First-principles data

* AuBiIn (space group F-43m): GGA-PBEsol (remark: without LO-TO splitting) highest phonon wavenumber at q = 0 (without LO–TO splitting) 108 cm^-1